Simulation summary

According to r2SCAN+U, NaCuNi₂F₈ (space group Cmmm) has an a-axis hole effective mass of 5.9 m0 and a hole effective mass along [010] of 16 m0.